Simulation summary

A Zn atom (bonded to 4 O; 2.79 Å from the defect) at interstitial H (charge -1; as a hydroxyl; nearest metals Zn at 2.6 Å, In at 2.7 Å, Ga at 2.7 Å, Zn at 2.8 Å and Ga at 2.9 Å) in low-density amorphous InGaZnO$_{4}$ (4.75 g/cm³) was studied in HSE06 on r2SCAN geometries (remark: such values missed their lab check; a learned potential made the glass; metals trap two of the electrons, and in HSE06 such forms are almost never as stable as charge +1; includes a lasting rearrangement of the glass), where its ⁶⁷Zn quadrupolar coupling constant C_Q equals -11.2 MHz.